Computed values

compound  space group  method  result
tetragonal Co$_9$YSi$_2$  I4$_1$/amd  DFT-r2SCAN  worst-axis ρ$_{0λ}$ 23.3 ×10⁻¹⁶ Ω m²; charge-current spin polarization P$_j$ 70 %
tetragonal Ga$_2$PdRh$_4$Sc  P4/mmm  DFT-r2SCAN  worst-axis ρ$_{0λ}$ 22.3 ×10⁻¹⁶ Ω m²; charge-current spin polarization P$_j$ -7 %
FeIr3  I4/mmm  DFT-r2SCAN  worst-axis ρ$_{0λ}$ 10.7 ×10⁻¹⁶ Ω m²; charge-current spin polarization P$_j$ 18 %
orthorhombic Zn$_{10}$LaSr  Pmmm  DFT-r2SCAN  worst-axis ρ$_{0λ}$ 21.9 ×10⁻¹⁶ Ω m²
monoclinic PtScSi$_3$  P2/m  DFT-r2SCAN  worst-axis ρ$_{0λ}$ 56.8 ×10⁻¹⁶ Ω m²
monoclinic Bi$_3$CaS$_6$  P2$_1$/m  r2SCAN+rVV10  worst-axis ρ$_{0λ}$ 275 ×10⁻¹⁶ Ω m²
rhombohedral Al$_2$Zn$_{15}$Ca$_2$  R$\bar{3}$m  DFT-r2SCAN  worst-axis ρ$_{0λ}$ 19.9 ×10⁻¹⁶ Ω m²
orthorhombic URhS$_3$  Pnma  DFT-r2SCAN  worst-axis ρ$_{0λ}$ 197 ×10⁻¹⁶ Ω m²